Simulation summary

When an O atom (of a hydroxyl; neighbours Zn at 1.97 Å (which has 5 O), In at 2.13 Å (6 O); H at 0.984 Å; 0.98 Å from the defect) at interstitial H (charge +1; as a hydroxyl; nearest metals Zn at 2.3 Å, In at 2.6 Å, Ga at 2.6 Å, Zn at 2.7 Å and In at 3.0 Å) in amorphous InGaZnO4 (cooled at 270 K/ps) (1 eV broadening, energy scale calibrated to ZnO's measured peak) is calculated with r2SCAN with a full core hole (remark: not checked against measurements; a learned potential made the glass), the σ_peak (O K-edge absorption, 1st of 4 peaks) is 0.71 Mb, the peak absorption cross section at the oxygen K edge (2nd peak out of 4) is 0.97 Mb, the O K-edge NEXAFS cross section at the 3rd of 4 maxima is 1.20 Mb and the oxygen K-edge X-ray absorption cross section at peak 4 of 4 is 0.44 Mb. We ran r2SCAN+rVV10 on the band of the bend of SiH bonded to two Cl and Ge (the lower in wavenumber of 2 such; one mode per cell) at the reacting site after the step SiH2Cl2(g) → SiHCl2* + H* (at two bonded surface atoms (bare Ge and bare Ge)) on otherwise H-passivated (110) surface of Ge (A_cell = 1.4 nm²) (remark: the product may have lower forms) and found that its band position (harmonic approximation) is 741 cm⁻¹ and its ω_harm (D in place of H) is 558 cm⁻¹.